Simulation summary

BiAlV2O8 in P-3m1 by DFT (r2SCAN) → mean Bader basin volume V_Bader of Bi 17.4 Å3, mean Bader basin volume V_Bader of Al 3.2 Å3, mean Bader basin volume V_Bader of V 7.6 Å3, mean Bader basin volume V_Bader of O 15.3 Å3
La7Pd3 in #186 by DFT (r2SCAN) → mean Bader basin volume V_Bader of La 30.4 Å3, mean Bader basin volume V_Bader of Pd 31.8 Å3
C6H3ClN3S2Se2 in #19 by r²SCAN+rVV10 → mean Bader basin volume V_Bader of C 8.2 Å3, mean Bader basin volume V_Bader of H 7.0 Å3, mean Bader basin volume V_Bader of N 13.9 Å3, mean Bader basin volume V_Bader of Se 26.5 Å3, mean Bader basin volume V_Bader of S 21.9 Å3, mean Bader basin volume V_Bader of Cl 29.0 Å3
C12H8Br2N4Ni in #58 by r²SCAN+rVV10 → mean Bader basin volume V_Bader of Ni 10.4 Å3, mean Bader basin volume V_Bader of C 10.6 Å3, mean Bader basin volume V_Bader of N 18.3 Å3, mean Bader basin volume V_Bader of H 5.7 Å3, mean Bader basin volume V_Bader of Br 32.3 Å3